Relaxed structures from a DFT study of interstitial Fe at the 30° Shockley partial in Ge (Fd-3m)

They can include metastable forms and reference structures, such as a clean host or a free molecule. Learned potentials proposed many of the starting structures, and made any amorphous part.

The defect in the dipole's cell (FeGe576, charge +1, net moment 3 μB), relaxed in r2SCAN:
577
Lattice="21.4749 -19.7064 0.976 20.3655 19.7064 -0.8394 0 0 16.0607" pbc="T T T"
Ge 12.519 9.42 -0.336
Ge 28.771 10.255 -0.281
Ge 17.226 6.144 -0.162
Ge 26.493 6.965 -0.192
Ge 26.472 9.414 -0.199
Ge 14.858 10.233 -0.213
Ge 14.885 12.703 -0.187
Ge 21.941 2.863 -0.055
Ge 17.279 3.686 -0.095
Ge 24.243 3.688 -0.084
Ge 24.188 6.142 -0.138
Ge 19.547 6.958 -0.134
Ge 19.528 9.416 -0.148
Ge 21.847 10.234 -0.145
Ge 21.854 12.692 -0.114
Ge 17.225 13.516 -0.122
Ge 24.169 13.513 -0.142
Ge 24.207 15.97 -0.075
Ge 17.289 15.976 -0.044
Ge 19.627 16.808 -0.02
Ge 19.742 -0.416 0.085
Ge 15.199 0.404 0.072
Ge 22.04 0.407 0.06
Ge 12.935 -0.431 0.152
Ge 12.97 -2.902 0.286
Ge 26.857 -2.845 0.264
Ge 29.241 -7.075 0.433
Ge 31.768 -3.455 0.449
Ge 10.747 -6.302 0.459
Ge 31.656 -6.058 0.535
Fe 29.542 -4.637 0.471
Ge 10.741 -3.896 0.459
Ge 8.409 -7.021 0.584
Ge 6.143 -2.896 0.702
Ge 34.152 -2.813 0.889
Ge 6.203 -0.411 0.878
Ge 3.947 0.426 0.977
Ge 41.296 -0.426 1.112
Ge 39.013 0.419 1.173
Ge 4.232 2.884 1.204
Ge 6.602 3.682 1.283
Ge 34.274 -0.361 1.35
Ge 6.647 6.149 1.371
Ge 34.565 3.77 1.495
Ge 34.584 6.209 1.539
Ge 9.001 6.92 1.586
Ge 11.355 10.272 1.641
Ge 32.26 3.003 1.716
Ge 13.714 6.135 1.748
Ge 29.957 7.014 1.67
Ge 29.943 9.452 1.694
Ge 9.6 -0.655 1.793
Ge 11.436 2.807 1.754
Ge 13.755 3.669 1.832
Ge 27.665 6.161 1.804
Ge 16.042 6.957 1.829
Ge 16.032 9.421 1.809
Ge 25.314 10.228 1.819
Ge 25.313 12.678 1.845
Ge 18.458 2.862 1.937
Ge 25.416 2.872 1.924
Ge 20.77 3.681 1.941
Ge 27.708 3.708 1.86
Ge 20.713 6.137 1.883
Ge 23.026 6.956 1.871
Ge 23.003 9.41 1.859
Ge 18.361 10.236 1.856
Ge 18.377 12.697 1.889
Ge 20.703 13.517 1.904
Ge 30.078 -0.366 2.013
Ge 25.546 0.415 2.014
Ge 20.757 15.975 1.98
Ge 23.078 16.806 1.958
Ge 16.285 -0.42 2.133
Ge 23.248 -0.414 2.057
Ge 11.749 0.38 2.133
Ge 18.584 0.409 2.09
Ge 18.765 -16.814 2.193
Ge 21.088 -15.987 2.172
Ge 21.136 -13.528 2.248
Ge 21.062 -3.69 2.209
Ge 16.42 -2.875 2.224
Ge 23.373 -2.868 2.213
Ge 16.526 -12.686 2.306
Ge 23.463 -12.713 2.265
Ge 23.474 -10.251 2.296
Ge 16.523 -10.237 2.332
Ge 18.834 -9.419 2.292
Ge 25.805 -9.438 2.349
Ge 18.806 -6.965 2.279
Ge 25.757 -6.974 2.325
Ge 14.171 -6.165 2.346
Ge 21.117 -6.146 2.27
Ge 14.128 -3.711 2.291
Ge 28.078 -3.683 2.316
Ge 28.097 -6.2 2.441
Ge 9.582 -3.011 2.433
Ge 30.449 -2.783 2.414
Ge 32.24 0.645 2.36
Ge 30.511 -10.302 2.538
Ge 11.896 -9.459 2.456
Ge 11.88 -7.02 2.48
Ge 32.838 -6.942 2.578
Ge 7.255 -6.217 2.611
Ge 7.278 -3.779 2.655
Ge 35.196 -6.173 2.787
Ge 7.579 0.372 2.802
Ge 35.267 -3.71 2.9
Ge 37.629 -2.894 2.954
Ge 2.832 -0.427 2.978
Ge 0.548 0.416 3.04
Ge 37.899 -0.434 3.175
Ge 35.645 0.409 3.279
Ge 7.802 2.82 3.273
Ge 35.702 2.893 3.451
Ge 10.181 6.07 3.63
Ge 33.43 7.014 3.566
Ge 10.174 3.575 3.688
Ge 31.101 3.89 3.691
Ge 31.093 6.296 3.69
Ge 12.512 6.937 3.726
Ge 12.519 9.424 3.683
Ge 28.788 10.238 3.733
Ge 26.504 6.971 3.821
Ge 26.478 9.421 3.815
Ge 14.857 10.237 3.806
Ge 14.877 12.708 3.837
Ge 14.95 2.854 3.884
Ge 28.869 2.902 3.865
Ge 17.272 3.679 3.923
Ge 24.251 3.685 3.931
Ge 17.219 6.138 3.854
Ge 24.199 6.141 3.875
Ge 19.541 6.956 3.881
Ge 19.526 9.415 3.866
Ge 21.846 10.234 3.869
Ge 21.861 12.693 3.899
Ge 17.217 13.517 3.901
Ge 24.179 13.514 3.87
Ge 24.227 15.973 3.935
Ge 28.903 0.433 4.003
Ge 21.949 2.864 3.959
Ge 17.279 15.978 3.989
Ge 19.614 16.808 4.004
Ge 19.793 -0.413 4.087
Ge 26.642 -0.408 4.071
Ge 15.073 0.401 4.121
Ge 22.09 0.409 4.064
Ge 22.219 -16.818 4.172
Ge 17.639 -15.977 4.227
Ge 24.56 -15.99 4.196
Ge 17.592 -3.695 4.232
Ge 24.559 -3.699 4.238
Ge 19.894 -2.868 4.205
Ge 12.767 -0.457 4.231
Ge 17.671 -13.521 4.293
Ge 24.617 -13.529 4.276
Ge 19.986 -12.702 4.266
Ge 26.958 -12.721 4.343
Ge 19.99 -10.244 4.296
Ge 15.366 -9.421 4.349
Ge 22.31 -9.429 4.301
Ge 15.342 -6.972 4.341
Ge 22.279 -6.971 4.289
Ge 24.598 -6.156 4.323
Ge 17.647 -6.148 4.288
Ge 12.971 -2.904 4.308
Ge 26.878 -2.859 4.306
Ge 13.067 -10.262 4.431
Ge 26.982 -10.251 4.37
Ge 29.323 -9.446 4.499
Ge 29.345 -6.964 4.461
Ge 10.699 -6.173 4.484
Ge 31.677 -6.1 4.55
Ge 10.683 -3.71 4.491
Ge 31.703 -3.61 4.49
Ge 8.406 -7.021 4.601
Ge 6.186 -2.926 4.708
Ge 6.4 -0.46 4.824
Ge 34.087 -2.851 4.886
Ge 4.099 0.406 4.941
Ge 32.314 0.641 4.925
Ge 41.23 -0.426 5.173
Ge 38.945 0.416 5.248
Ge 4.255 2.875 5.207
Ge 34.452 -0.417 5.257
Ge 6.616 3.675 5.278
Ge 6.657 6.145 5.374
Ge 34.587 3.781 5.478
Ge 34.592 6.217 5.549
Ge 32.292 2.994 5.598
Ge 9.003 6.93 5.593
Ge 29.953 7.019 5.737
Ge 29.942 9.455 5.737
Ge 11.348 10.267 5.66
Ge 11.405 2.788 5.785
Ge 13.703 6.124 5.768
Ge 27.66 6.163 5.827
Ge 16.035 6.948 5.845
Ge 16.031 9.414 5.823
Ge 25.312 10.226 5.834
Ge 30.268 -0.361 5.925
Ge 18.463 2.863 5.949
Ge 25.413 2.868 5.946
Ge 13.737 3.652 5.852
Ge 27.703 3.71 5.869
Ge 20.716 6.138 5.895
Ge 23.028 6.955 5.881
Ge 23.002 9.409 5.872
Ge 18.361 10.23 5.871
Ge 18.382 12.691 5.901
Ge 25.307 12.674 5.866
Ge 20.708 13.515 5.915
Ge 20.773 3.683 5.954
Ge 20.766 15.974 5.988
Ge 23.091 16.807 5.965
Ge 16.324 -0.421 6.098
Ge 23.222 -0.417 6.106
Ge 18.613 0.41 6.072
Ge 25.512 0.411 6.079
Ge 18.755 -16.816 6.219
Ge 21.08 -15.985 6.196
Ge 21.065 -3.691 6.224
Ge 16.425 -2.876 6.231
Ge 23.377 -2.87 6.229
Ge 21.132 -13.526 6.267
Ge 16.532 -12.682 6.315
Ge 23.459 -12.705 6.283
Ge 16.525 -10.233 6.347
Ge 23.477 -10.243 6.313
Ge 18.836 -9.418 6.309
Ge 18.805 -6.964 6.3
Ge 25.801 -6.965 6.339
Ge 21.116 -6.147 6.289
Ge 14.134 -3.715 6.312
Ge 28.116 -3.671 6.338
Ge 11.575 0.353 6.256
Ge 11.896 -9.463 6.443
Ge 25.809 -9.43 6.364
Ge 11.884 -7.026 6.442
Ge 14.176 -6.168 6.354
Ge 28.135 -6.142 6.423
Ge 30.443 -2.795 6.402
Ge 30.498 -10.291 6.532
Ge 32.842 -6.953 6.602
Ge 7.247 -6.223 6.633
Ge 9.549 -3 6.582
Ge 7.255 -3.787 6.704
Ge 35.186 -6.16 6.813
Ge 35.233 -3.69 6.911
Ge 2.9 -0.425 6.935
Ge 7.392 0.411 6.927
Ge 37.592 -2.885 6.977
Ge 0.615 0.417 7.009
Ge 37.745 -0.415 7.241
Ge 9.529 -0.649 7.257
Ge 7.765 2.843 7.306
Ge 35.445 0.452 7.359
Ge 35.657 2.919 7.473
Ge 10.169 6.08 7.646
Ge 33.433 7.015 7.58
Ge 10.155 3.586 7.709
Ge 31.157 3.704 7.688
Ge 31.14 6.167 7.696
Ge 12.506 6.936 7.744
Ge 12.518 9.42 7.696
Ge 28.771 10.255 7.749
Ge 26.492 6.966 7.838
Ge 26.471 9.415 7.831
Ge 14.856 10.233 7.817
Ge 14.884 12.703 7.844
Ge 29.071 0.451 7.947
Ge 14.964 2.854 7.896
Ge 28.868 2.898 7.871
Ge 17.279 3.686 7.936
Ge 24.244 3.686 7.945
Ge 17.226 6.144 7.868
Ge 24.188 6.14 7.892
Ge 19.547 6.958 7.896
Ge 19.528 9.416 7.882
Ge 21.847 10.234 7.885
Ge 21.853 12.692 7.917
Ge 17.223 13.516 7.909
Ge 24.168 13.513 7.888
Ge 21.941 2.862 7.975
Ge 17.286 15.977 7.987
Ge 24.208 15.97 7.956
Ge 19.625 16.808 8.01
Ge 19.744 -0.416 8.115
Ge 26.766 -0.409 8.056
Ge 15.199 0.405 8.102
Ge 22.041 0.406 8.09
Ge 22.236 -16.818 8.18
Ge 17.616 -15.981 8.247
Ge 24.574 -15.991 8.2
Ge 17.586 -3.692 8.249
Ge 19.89 -2.87 8.22
Ge 12.935 -0.432 8.182
Ge 17.661 -13.523 8.311
Ge 24.625 -13.53 8.283
Ge 19.979 -12.703 8.283
Ge 19.991 -10.245 8.312
Ge 22.311 -9.426 8.316
Ge 22.294 -6.967 8.299
Ge 17.634 -6.148 8.305
Ge 24.617 -6.15 8.327
Ge 24.567 -3.69 8.255
Ge 12.97 -2.902 8.316
Ge 26.888 -2.862 8.295
Ge 26.966 -12.727 8.351
Ge 26.987 -10.255 8.38
Ge 13.05 -10.245 8.448
Ge 15.36 -9.427 8.366
Ge 15.33 -6.977 8.359
Ge 29.324 -9.44 8.504
Ge 29.331 -6.956 8.46
Ge 10.746 -6.302 8.489
Ge 10.741 -3.896 8.489
Ge 31.677 -3.593 8.497
Ge 8.409 -7.021 8.614
Ge 31.662 -6.09 8.561
Ge 6.144 -2.896 8.733
Ge 34.046 -2.83 8.912
Ge 6.204 -0.411 8.909
Ge 3.948 0.427 9.008
Ge 41.295 -0.426 9.142
Ge 39.012 0.419 9.204
Ge 4.233 2.885 9.234
Ge 6.602 3.684 9.313
Ge 34.264 -0.382 9.378
Ge 6.648 6.151 9.399
Ge 34.564 3.772 9.525
Ge 34.584 6.21 9.569
Ge 8.997 6.934 9.611
Ge 32.259 3.005 9.746
Ge 29.957 7.014 9.7
Ge 29.943 9.452 9.724
Ge 11.348 10.268 9.673
Ge 9.6 -0.655 9.823
Ge 11.437 2.805 9.782
Ge 13.713 6.137 9.779
Ge 27.665 6.161 9.832
Ge 16.032 9.421 9.838
Ge 25.314 10.228 9.849
Ge 13.754 3.67 9.863
Ge 27.708 3.708 9.885
Ge 20.713 6.137 9.913
Ge 16.042 6.957 9.859
Ge 23.026 6.956 9.9
Ge 23.003 9.41 9.889
Ge 18.361 10.236 9.886
Ge 18.375 12.697 9.92
Ge 25.313 12.678 9.875
Ge 20.702 13.517 9.935
Ge 30.092 -0.386 10.044
Ge 25.548 0.412 10.04
Ge 18.458 2.862 9.967
Ge 25.417 2.869 9.953
Ge 20.77 3.681 9.971
Ge 20.758 15.975 10.008
Ge 23.079 16.806 9.987
Ge 23.249 -0.415 10.086
Ge 18.584 0.409 10.12
Ge 18.765 -16.815 10.224
Ge 21.088 -15.986 10.203
Ge 21.067 -3.69 10.238
Ge 23.38 -2.868 10.24
Ge 16.285 -0.419 10.163
Ge 11.75 0.379 10.162
Ge 21.137 -13.528 10.278
Ge 16.526 -12.685 10.336
Ge 23.463 -12.711 10.294
Ge 23.477 -10.249 10.325
Ge 18.835 -9.419 10.322
Ge 18.807 -6.965 10.308
Ge 21.119 -6.146 10.294
Ge 14.128 -3.711 10.321
Ge 28.093 -3.685 10.342
Ge 16.42 -2.875 10.253
Ge 16.523 -10.236 10.362
Ge 25.806 -9.436 10.372
Ge 25.794 -6.972 10.351
Ge 14.17 -6.165 10.376
Ge 28.122 -6.15 10.434
Ge 30.408 -2.813 10.423
Ge 32.242 0.648 10.382
Ge 30.496 -10.286 10.539
Ge 11.895 -9.458 10.486
Ge 11.88 -7.02 10.51
Ge 9.582 -3.011 10.463
Ge 32.846 -6.952 10.601
Ge 7.255 -6.217 10.642
Ge 7.278 -3.779 10.686
Ge 35.194 -6.165 10.815
Ge 7.579 0.372 10.832
Ge 35.247 -3.698 10.898
Ge 37.615 -2.894 10.978
Ge 2.832 -0.428 11.008
Ge 0.548 0.416 11.069
Ge 37.895 -0.436 11.204
Ge 35.639 0.403 11.302
Ge 7.802 2.82 11.302
Ge 35.699 2.889 11.478
Ge 33.429 7.015 11.596
Ge 10.174 3.575 11.715
Ge 31.099 3.891 11.719
Ge 10.181 6.07 11.65
Ge 31.092 6.297 11.72
Ge 12.518 9.427 11.711
Ge 12.511 6.939 11.759
Ge 26.504 6.97 11.85
Ge 26.478 9.421 11.845
Ge 14.856 10.238 11.834
Ge 28.788 10.238 11.763
Ge 14.95 2.853 11.914
Ge 28.867 2.904 11.889
Ge 17.219 6.138 11.884
Ge 24.199 6.142 11.905
Ge 19.541 6.955 11.912
Ge 19.527 9.415 11.896
Ge 21.846 10.234 11.899
Ge 14.871 12.71 11.864
Ge 21.861 12.693 11.929
Ge 17.213 13.517 11.932
Ge 24.179 13.514 11.901
Ge 28.896 0.435 12.014
Ge 21.949 2.864 11.988
Ge 17.272 3.679 11.953
Ge 24.251 3.686 11.958
Ge 17.278 15.978 12.008
Ge 24.227 15.973 11.965
Ge 19.614 16.808 12.031
Ge 19.792 -0.413 12.117
Ge 26.637 -0.409 12.103
Ge 22.089 0.41 12.091
Ge 22.22 -16.818 12.202
Ge 24.56 -15.99 12.226
Ge 19.893 -2.868 12.231
Ge 15.073 0.401 12.151
Ge 17.636 -15.979 12.256
Ge 17.67 -13.522 12.323
Ge 24.618 -13.529 12.305
Ge 19.985 -12.703 12.295
Ge 19.99 -10.244 12.326
Ge 22.309 -9.428 12.329
Ge 22.28 -6.971 12.311
Ge 24.598 -6.154 12.333
Ge 17.647 -6.148 12.316
Ge 17.591 -3.695 12.261
Ge 24.558 -3.696 12.275
Ge 12.972 -2.904 12.338
Ge 26.876 -2.86 12.299
Ge 12.767 -0.457 12.261
Ge 26.958 -12.72 12.371
Ge 26.982 -10.25 12.393
Ge 15.366 -9.421 12.379
Ge 15.342 -6.971 12.371
Ge 13.067 -10.261 12.461
Ge 29.322 -9.439 12.513
Ge 29.342 -6.955 12.461
Ge 10.699 -6.173 12.514
Ge 10.683 -3.71 12.521
Ge 31.699 -3.602 12.492
Ge 8.406 -7.021 12.631
Ge 31.673 -6.092 12.566
Ge 6.186 -2.926 12.738
Ge 34.085 -2.849 12.902
Ge 6.401 -0.46 12.854
Ge 32.314 0.644 12.946
Ge 4.099 0.405 12.971
Ge 41.23 -0.426 13.202
Ge 4.254 2.874 13.237
Ge 34.449 -0.417 13.285
Ge 38.945 0.417 13.275
Ge 6.616 3.673 13.308
Ge 6.656 6.144 13.402
Ge 34.586 3.781 13.506
Ge 32.29 2.995 13.627
Ge 34.591 6.217 13.578
Ge 9.006 6.919 13.616
Ge 11.35 10.276 13.693
Ge 11.405 2.789 13.813
Ge 13.703 6.123 13.797
Ge 29.953 7.019 13.768
Ge 29.942 9.456 13.768
Ge 30.252 -0.329 13.946
Ge 13.737 3.651 13.883
Ge 27.701 3.711 13.895
Ge 20.716 6.138 13.925
Ge 27.66 6.164 13.856
Ge 16.035 6.949 13.875
Ge 23.028 6.955 13.911
Ge 16.03 9.414 13.852
Ge 23.002 9.409 13.902
Ge 18.361 10.23 13.901
Ge 25.313 10.225 13.864
Ge 18.382 12.691 13.93
Ge 25.308 12.674 13.897
Ge 20.708 13.515 13.945
Ge 18.463 2.863 13.98
Ge 25.41 2.874 13.976
Ge 20.773 3.683 13.983
Ge 20.765 15.974 14.016
Ge 23.09 16.807 13.994
Ge 16.324 -0.421 14.128
Ge 23.218 -0.415 14.136
Ge 18.613 0.41 14.102
Ge 25.506 0.418 14.103
Ge 18.755 -16.816 14.247
Ge 21.08 -15.985 14.225
Ge 21.131 -13.526 14.297
Ge 16.531 -12.682 14.345
Ge 23.458 -12.706 14.312
Ge 23.475 -10.244 14.342
Ge 18.835 -9.418 14.339
Ge 18.804 -6.965 14.328
Ge 21.115 -6.147 14.313
Ge 14.134 -3.714 14.342
Ge 21.057 -3.691 14.254
Ge 16.425 -2.876 14.261
Ge 23.366 -2.868 14.254
Ge 11.574 0.354 14.286
Ge 16.524 -10.233 14.377
Ge 25.808 -9.432 14.387
Ge 25.765 -6.965 14.363
Ge 14.177 -6.168 14.384
Ge 28.105 -6.172 14.428
Ge 28.107 -3.671 14.376
Ge 30.469 -2.759 14.412
Ge 30.512 -10.303 14.53
Ge 11.896 -9.463 14.473
Ge 11.885 -7.026 14.473
Ge 32.821 -6.936 14.625
Ge 9.549 -3 14.612
Ge 7.247 -6.223 14.663
Ge 7.255 -3.787 14.734
Ge 35.18 -6.165 14.846
Ge 35.251 -3.696 14.913
Ge 37.606 -2.883 15.001
Ge 2.9 -0.425 14.965
Ge 0.615 0.416 15.039
Ge 7.392 0.41 14.957
Ge 9.529 -0.649 15.288
Ge 37.748 -0.414 15.269
Ge 7.765 2.843 15.336
Ge 35.448 0.456 15.381
Ge 35.658 2.922 15.501
Ge 33.433 7.014 15.61
Ge 10.155 3.584 15.738
Ge 31.158 3.704 15.719
Ge 10.171 6.078 15.675
Ge 31.14 6.167 15.727
Ge 12.507 6.935 15.774
Ge 14.965 2.853 15.926
Ge 28.866 2.909 15.902
Ge 29.065 0.463 15.974
Ge 26.76 -0.39 16.082
Ge 22.234 -16.819 16.21
Ge 24.573 -15.994 16.23
Ge 17.617 -15.981 16.276
Ge 17.66 -13.522 16.341
Ge 24.621 -13.533 16.313
Ge 19.979 -12.704 16.313
Ge 19.989 -10.246 16.342
Ge 22.31 -9.428 16.347
Ge 22.28 -6.97 16.33
Ge 17.636 -6.148 16.335
Ge 17.583 -3.693 16.279
Ge 24.542 -3.693 16.283
Ge 19.885 -2.87 16.251
Ge 26.963 -12.736 16.382
Ge 26.971 -10.263 16.41
Ge 15.36 -9.428 16.396
Ge 15.331 -6.977 16.39
Ge 24.599 -6.149 16.356
Ge 13.05 -10.245 16.478
Ge 29.342 -9.541 16.535
